[HSE06] SiO2 on biaxially strained Si0.75Ge0.25(001) (in-plane lattice constant of Si), Si dangling bond (backed by two Si and one Ge, a centre of the Pb family) with added S near the interface, 0.9 Å into the Si0.75Ge0.25 from interface 1 (remark: one site in one model; the site was built around H, so may be tight; a lower structure may be missing; the passivant also bonds to other atoms; the defect moves or rebonds away from this site; not checked against measurements): energy required to remove the S atom to a free neutral atom at fixed defect charge +1 = 3.61 eV, binding energy with respect to free atomic sulfur (positive if favorable) for a Fermi level at the Si0.75Ge0.25 valence band edge = 3.40 eV
[HSE06] an O vacancy with added S near the interface of amorphous HfO2 on amorphous In2O3, 2.4 Å into the amorphous In2O3 from interface 1 (remark: one site in one model; a lower structure may be missing; the passivant doesn't stay bonded at the defect; a nearby site is lower; a lower state of another sort isn't counted; includes a wider rearrangement of the stack; not checked against measurements): S binding energy with EF at the valence band edge of a-In2O3 (free-atom reference, positive = bound) = 10.59 eV, Eb(S) at EF = midgap of a-In2O3 (vs. free S atom, Eb > 0 means bound) = 6.51 eV, energy released on binding a free S atom, with the Fermi level at the conduction-band minimum of amorphous In2O3 = 2.44 eV
[HSE06] normal As–As bond plus one extra S atom near the interface of Al2O3 with As-terminated In0.5Ga0.5As(001), 1.2 Å into the In0.5Ga0.5As from interface 1, the upper As-terminated (001) face of In0.5Ga0.5As against Al2O3 (remark: one site in one model; the passivant doesn't stay bonded at the defect; includes a wider rearrangement of the stack; not checked against measurements): energy required to remove the S atom to a free neutral atom at fixed defect charge +2 = 3.63 eV, energy required to remove the S atom to a free neutral atom at fixed defect charge +1 = 3.71 eV, energy required to remove the S atom to a free neutral atom at fixed defect charge 0 = 3.37 eV, binding energy with respect to free atomic sulfur (positive if favorable) for a Fermi level at the In0.5Ga0.5As valence band edge = 3.53 eV, binding energy with respect to free atomic sulfur for a mid-gap Fermi level in In0.5Ga0.5As (positive means favourable) = 3.37 eV, binding energy with respect to free atomic sulfur for a Fermi level at the In0.5Ga0.5As conduction-band edge (positive means favourable) = 3.37 eV
[r2SCAN] Si dangling bond with three O neighbors and an added S atom near the polar 4H-SiC/SiO2 interface, 4.6 Å into the amorphous SiO2 from interface 1, the Si face, (0001), of 4H-SiC against SiO2 (remark: one site in one model; the site was built around H, so may be tight; a lower structure may be missing; not checked against measurements): energy required to remove the S atom to a free neutral atom at fixed defect charge 0 = 3.82 eV, energy required to remove the S atom to a free neutral atom at fixed defect charge -1 = 5.12 eV, energy required to remove the bound S as a free atom when the Fermi level lies at the 4H-SiC valence band maximum (VBM) = 2.33 eV, BE w.r.t. free S atom (positive = bound, midgap EF in 4H-SiC) = 3.63 eV, binding energy with respect to free atomic sulfur for a Fermi level at the 4H-SiC conduction-band edge (positive means favourable) = 5.01 eV
[HISS] an O vacancy with added S near the interface of amorphous Al2O3 on amorphous InGaZnO4, 0.7 Å into the amorphous InGaZnO4 from interface 2 (remark: one site in one model; a lower structure may be missing; the passivant doesn't stay bonded at the defect; includes a wider rearrangement of the stack; an unsure charge correction; its depth differs with its charge; not checked against measurements): S binding energy with EF at the valence band edge of a-InGaZnO4 (free-atom reference, positive = bound) = 14.89 eV, Eb(S) at EF = midgap of a-InGaZnO4 (vs. free S atom, Eb > 0 means bound) = 7.78 eV